| Formula | Symmetry | Theory | Remark | Energy of mixing from Co2CdGe2 and Co2InGe2 in the P-3m1 structure [meV/atom] |
|---|---|---|---|---|
| monoclinic Co4CdInGe4 | C2/m | HISS | doubtful: the cell and its end members may not have kept one structure | 2.353 |